DFT results

PbSrTi2O6 [P4mm], ε_[110] = -1.5%, uniaxial
functional: DFT (PBEsol)
E_strained − E_unstrained: 2.249 meV atom⁻¹
uniaxial stress (tension positive): -3.863 GPa

rubidium hexaiodostannate(IV) [Fm-3m], +1.2% biaxial strain parallel to (001)
functional: PET-MAD-S 1.6 (machine-learned potential)
E_strained − E_unstrained: 0.278 meV atom⁻¹
mean in-plane stress σ_∥ (positive = tensile): 0.092 GPa

Sr2HfRuO6 [C2/m], +3% biaxial strain parallel to (001)
functional: MACE-MPA-0 (machine-learned potential)
E_strained − E_unstrained: 16.85 meV atom⁻¹
mean in-plane stress σ_∥ (positive = tensile): 6.747 GPa

TlAg3Se2 [C2/m], -1.6% biaxial strain in the (001) plane
functional: PET-OMAD-S (machine-learned potential)
E_strained − E_unstrained: 2.084 meV atom⁻¹
mean in-plane stress σ_∥ (positive = tensile): -0.902 GPa